Simulation summary

H-passivated Si(111) (one H per top-layer Si) after substitution of Br for H at 7.8 nm⁻², recoil ejection of SiBr from the surface, center-of-mass impulse on SiBr along the outward normal, with its Si atom 2.23 Å below the highest atom and 3 Si-Si bonds to the substrate, cell area 1.15 nm², T = 0 K / r2SCAN (remark: Bader's method divides the host's own bonds unreliably) / Bader charge of the kicked Si (before the kick) 0.67 e / mean Bader charge of the Si bonded to it (before the kick) 0.01 e